Calculated properties

## ordered Mg0.5Zn0.5Al2O4 (F-43m)
PET-OMAD-S (machine-learned potential) results
average volume per atom: 9.5 Å^3/atom

## MnNbO4 (Cmmm)
DFT-PBE results
remark: not the ground state
computed bandgap energy: 0.00 eV